Simulation summary

tetragonal Ga2GeTe [I-42d] by DFT (r2SCAN) -> r2SCAN electron-phonon coupling constant λ at a doping of 0.1 holes per atom 0.45, r2SCAN logarithmically averaged phonon energy ħω_log at a doping of 0.1 holes per atom 12.9 meV, superconducting T_c from an anisotropic r2SCAN calculation at a hole concentration of 0.1 per atom 0.9 K, r2SCAN superconducting transition temperature at a doping of 0.1 holes per atom 0.9 K
cubic Cu3Ho3Sb4 [I-43d] by DFT (r2SCAN) -> r2SCAN electron-phonon coupling constant λ at a doping of 0.1 holes per atom 0.48, r2SCAN logarithmically averaged phonon energy ħω_log at a doping of 0.1 holes per atom 9.6 meV, superconducting T_c from an anisotropic r2SCAN calculation at a hole concentration of 0.1 per atom 1.1 K, r2SCAN superconducting transition temperature at a doping of 0.1 holes per atom 1.0 K
tetragonal AsIn2P [P-4m2] by DFT (r2SCAN) -> r2SCAN electron-phonon coupling constant λ at a doping of 0.1 holes per atom 0.27, r2SCAN logarithmically averaged phonon energy ħω_log at a doping of 0.1 holes per atom 12.1 meV, superconducting T_c from an anisotropic r2SCAN calculation at a hole concentration of 0.1 per atom 0.0 K, r2SCAN superconducting transition temperature at a doping of 0.1 holes per atom 0.0 K
chalcopyrite As2SiZn by DFT (r2SCAN) -> r2SCAN electron-phonon coupling constant λ at a doping of 0.1 holes per atom 0.45, r2SCAN logarithmically averaged phonon energy ħω_log at a doping of 0.1 holes per atom 15.9 meV, superconducting T_c from an anisotropic r2SCAN calculation at a hole concentration of 0.1 per atom 1.1 K, r2SCAN superconducting transition temperature at a doping of 0.1 holes per atom 1.1 K
orthorhombic BiCuPdS3 [P212121] by DFT (r2SCAN) -> r2SCAN electron-phonon coupling constant λ at a doping of 0.1 holes per atom 0.49, r2SCAN logarithmically averaged phonon energy ħω_log at a doping of 0.1 holes per atom 11.4 meV, superconducting T_c from an anisotropic r2SCAN calculation at a hole concentration of 0.1 per atom 1.3 K, r2SCAN superconducting transition temperature at a doping of 0.1 holes per atom 1.1 K
Ag2HgGeTeS3 [Cm] by DFT (r2SCAN) -> r2SCAN electron-phonon coupling constant λ at a doping of 0.1 holes per atom 0.30, r2SCAN logarithmically averaged phonon energy ħω_log at a doping of 0.1 holes per atom 8.1 meV, superconducting T_c from an anisotropic r2SCAN calculation at a hole concentration of 0.1 per atom 0.0 K, r2SCAN superconducting transition temperature at a doping of 0.1 holes per atom 0.0 K
cubic Ni3Sb4Zr3 [I-43d] by DFT (r2SCAN) -> r2SCAN electron-phonon coupling constant λ at a doping of 0.1 holes per atom 0.99, r2SCAN logarithmically averaged phonon energy ħω_log at a doping of 0.1 holes per atom 11.7 meV, superconducting T_c from an anisotropic r2SCAN calculation at a hole concentration of 0.1 per atom 9.9 K, r2SCAN superconducting transition temperature at a doping of 0.1 holes per atom 9.3 K
orthorhombic Ag2S2SeSn [Cmc21] by DFT (r2SCAN) -> r2SCAN electron-phonon coupling constant λ at a doping of 0.1 holes per atom 0.34, r2SCAN logarithmically averaged phonon energy ħω_log at a doping of 0.1 holes per atom 7.4 meV, superconducting T_c from an anisotropic r2SCAN calculation at a hole concentration of 0.1 per atom 0.1 K, r2SCAN superconducting transition temperature at a doping of 0.1 holes per atom 0.1 K
rhombohedral Cd4HgTe5 [R3m] by DFT (r2SCAN) -> r2SCAN electron-phonon coupling constant λ at a doping of 0.1 holes per atom 0.26, r2SCAN logarithmically averaged phonon energy ħω_log at a doping of 0.1 holes per atom 4.6 meV, superconducting T_c from an anisotropic r2SCAN calculation at a hole concentration of 0.1 per atom 0.0 K, r2SCAN superconducting transition temperature at a doping of 0.1 holes per atom 0.0 K
MgCd2S3 [Cmc21] by DFT (r2SCAN) -> r2SCAN electron-phonon coupling constant λ at a doping of 0.1 holes per atom 0.28, r2SCAN logarithmically averaged phonon energy ħω_log at a doping of 0.1 holes per atom 9.1 meV, superconducting T_c from an anisotropic r2SCAN calculation at a hole concentration of 0.1 per atom 0.0 K, r2SCAN superconducting transition temperature at a doping of 0.1 holes per atom 0.0 K
Cu2ZnGeSe2S2 [Pmn21] by DFT (r2SCAN) -> r2SCAN electron-phonon coupling constant λ at a doping of 0.1 holes per atom 0.23, r2SCAN logarithmically averaged phonon energy ħω_log at a doping of 0.1 holes per atom 12.9 meV, superconducting T_c from an anisotropic r2SCAN calculation at a hole concentration of 0.1 per atom 0.0 K, r2SCAN superconducting transition temperature at a doping of 0.1 holes per atom 0.0 K
tetragonal Al2PSb [I-42d] by DFT (r2SCAN) -> r2SCAN electron-phonon coupling constant λ at a doping of 0.1 holes per atom 0.68, r2SCAN logarithmically averaged phonon energy ħω_log at a doping of 0.1 holes per atom 14.8 meV, superconducting T_c from an anisotropic r2SCAN calculation at a hole concentration of 0.1 per atom 4.9 K, r2SCAN superconducting transition temperature at a doping of 0.1 holes per atom 4.9 K
monoclinic PSb3Sn2Zn2 [C2] by DFT (r2SCAN) -> r2SCAN electron-phonon coupling constant λ at a doping of 0.1 holes per atom 0.37, r2SCAN logarithmically averaged phonon energy ħω_log at a doping of 0.1 holes per atom 10.8 meV, superconducting T_c from an anisotropic r2SCAN calculation at a hole concentration of 0.1 per atom 0.3 K, r2SCAN superconducting transition temperature at a doping of 0.1 holes per atom 0.3 K
monoclinic AsSbTe3 [C2/m] by DFT (r2SCAN) -> r2SCAN electron-phonon coupling constant λ at a doping of 0.1 holes per atom 0.54, r2SCAN logarithmically averaged phonon energy ħω_log at a doping of 0.1 holes per atom 6.1 meV, superconducting T_c from an anisotropic r2SCAN calculation at a hole concentration of 0.1 per atom 1.0 K, r2SCAN superconducting transition temperature at a doping of 0.1 holes per atom 1.0 K
tetragonal Cd2CuGaTe4 [I-42m] by DFT (r2SCAN) -> r2SCAN electron-phonon coupling constant λ at a doping of 0.1 holes per atom 0.22, r2SCAN logarithmically averaged phonon energy ħω_log at a doping of 0.1 holes per atom 7.2 meV, superconducting T_c from an anisotropic r2SCAN calculation at a hole concentration of 0.1 per atom 0.0 K, r2SCAN superconducting transition temperature at a doping of 0.1 holes per atom 0.0 K
tetragonal Cu2GaInTe4 [I-4] by DFT (r2SCAN) -> r2SCAN electron-phonon coupling constant λ at a doping of 0.1 holes per atom 0.19, r2SCAN logarithmically averaged phonon energy ħω_log at a doping of 0.1 holes per atom 8.8 meV, superconducting T_c from an anisotropic r2SCAN calculation at a hole concentration of 0.1 per atom 0.0 K, r2SCAN superconducting transition temperature at a doping of 0.1 holes per atom 0.0 K